C42H24N16S2 (space group P-1) / rVV10 / ΔH_f 0.07 eV atom⁻¹
V-Co-Pd compound V6CoPd (space group Pm-3) / HSE06 hybrid DFT (remark: doubtful: it includes the strain energy of another functional's geometry) / ΔH_f -0.10 eV atom⁻¹
Ni-Ag-Sn compound Ni2AgSn2 (space group I41/amd) / DFT (PBE) / ΔH_f 0.20 eV atom⁻¹
ordered Ba0.5Sr1.5Mg2Bi2S (space group Amm2) / SevenNet-l3i5 (machine-learned potential) / ΔH_f -0.98 eV atom⁻¹